1. BaZrSe3 (space group P63/mmc), on the lattice of BaZrS3: PBEsol calculated electronic band gap 0.00 eV
2. ordered W$_{0.5}$Mo$_{0.5}$N (space group Cm): PBE mean atomic volume 10.2 Å³ per atom
3. ordered Ta$_{0.5}$Nb$_{0.5}$Co$_{3}$ (space group P4/mmm), (001) plane strained biaxially by -1.6%: PBEsol average DOS within approximately ±0.2 eV of the Fermi level 0.959 states/eV per atom, average in-plane normal stress (+ tensile, − compressive) -7.351 GPa
4. Hf$_{2}$Zn (space group I4/mmm): PBE average DOS within approximately ±0.2 eV of the Fermi level 0.737 states/eV per atom, mean Fermi velocity ⟨v$_{F}$⟩ 3.897 10⁵ m/s, polycrystalline shear modulus in the Voigt-Reuss-Hill approximation 56.00 GPa, VRH Young's modulus 143.7 GPa, elastic stiffness coefficient c$_{11}$ 177.3 GPa, elastic stiffness coefficient c$_{12}$ 60.83 GPa